## tetragonal Co2Rh2Ru (space group I4/mmm), (110) surface, d_slab = 7.5 Å
PBEsol results
work function: 5.0 eV

## WMoS4, Ga substituting for W in a sheet, 25% Ga
PBEsol results
work function: 5.6 eV

## tetragonal ordered Ba0.1Sr0.1Ca0.8 (space group P4/m), (110) surface, d_slab = 18.6 Å
r2SCAN results
work function: 2.8 eV

## TiSe2, 2D form, +3% in-plane biaxial strain
PBEsol results
work function: 5.4 eV

## Ni2GeSi (space group Pmc21), (010) surface, 16.9 Å film
PBEsol results
work function: 4.5 eV

## tetragonal Cu2Ca3O4Cl2 (space group I4/mmm), (101) surface, d_slab = 11.5 Å
PBEsol results
work function: 5.0 eV

## permingeatite (Cu3SbSe4), (100) surface, d_slab = 11.5 Å
PBE results
work function: 5.0 eV

## Mo2W, (001)-oriented film, slab thickness ca. 13 Å, Miller indices {110} in the underlying cubic lattice, Ru substitution at the outermost Mo positions
LDA results
work function: 5.0 eV

## bcc Fe (space group Im-3m), (111) surface, d_slab = 8.9 Å
PBE+rVV10L results
work function: 4.1 eV
expt.: work function = 4.81 eV (bcc, single crystal, (111) face, photoemission)

## NiSb2 (space group Pnnm), (010) surface, 6.4 Å film
LDA results
work function: 4.6 eV

## Janus PtSSe, 2D form, 3-layer
rev-vdW-DF2 results
remark: doubtful
work function: 4.4 eV

## W3TiTe6S2, 2D form
HSE06 results
remark: doubtful: this k-mesh is coarse for a metal
work function: 4.7 eV

## Ni3Pt, (111)-oriented film, ≈8-Å-thick layer
PBE results
work function: 5.2 eV

## rhombohedral TaGe2Sb (space group R3m), (11-20) surface, d_slab = 5.5 Å
PBEsol results
work function: 4.4 eV

## CuP2 (space group P21/c), (001) surface, 7.0 Å film
PBE results
work function: 5.2 eV

## rhombohedral BiPbAg2Li4 (space group R3m), (11-20) surface, d_slab = 4.7 Å
r²SCAN+SOC results
work function: 3.7 eV

## hexagonal ordered Hf0.5Ti0.5N (space group P-6m2), (11-20) surface, d_slab = 6.1 Å
PBEsol results
work function: 3.2 eV

## WMo5 (space group C2/m), (100) surface, 11.5 Å film
rev-vdW-DF2 results
work function: 4.4 eV

## FeB-type TiSi (space group Pnma), (100) surface, 6.5 Å film
LDA results
work function: 3.3 eV

## AuAg, (11-20) film, about 9 Å thick ({110} on the underlying cubic axes), with Zn for the outermost Ag
PBEsol results
work function: 4.6 eV

## PdTe2, (10-10)-oriented film, ≈10-Å-thick layer
PBE results
work function: 4.7 eV

## monoclinic CoRuGeSi (space group P21), (001) surface, d_slab = 14.1 Å
LDA results
remark: doubtful
work function: 4.7 eV

## PtSnSe4, Bi-on-Sn substitution in a sheet, 25% Bi doping
PBE results
work function: 5.2 eV

## orthorhombic CoW2B2 (space group Immm), (100) surface, d_slab = 6.3 Å
PBEsol results
work function: 4.8 eV

## orthorhombic Zn2PdPt (space group Pmmm), (110) surface, d_slab = 8.7 Å
PBE results
work function: 4.8 eV

## tetragonal CuO (space group P42/mmc), (101) surface, d_slab = 10.3 Å
LDA results
work function: 5.8 eV
expt.: CuO (C2/c): work function = 5.34 eV (photoelectric threshold of semiconductor, surface possibly not fully clean)

## Sn3Si (space group I-42d), (110) surface, 5.6 Å film
LDA results
work function: 4.6 eV

## CoPtO2 delafossite, (11-20) surface, d_slab = 5.7 Å
rev-vdW-DF2 results
work function: 5.1 eV

## trigonal Sn2CuCo (space group P-3m1), (10-10) surface, d_slab = 13.8 Å
PBEsol results
work function: 4.3 eV

## hexagonal MoHfN2 (space group P-6m2), (11-20) surface, d_slab = 5.9 Å
PBE results
work function: 3.5 eV

## monoclinic Sn2TiSe6 (space group C2/m), 2D form, number of layers: 1
LDA results
work function: 5.9 eV

## CoPd (space group Pmmn), (100) surface, 6.6 Å film
PBEsol results
work function: 4.6 eV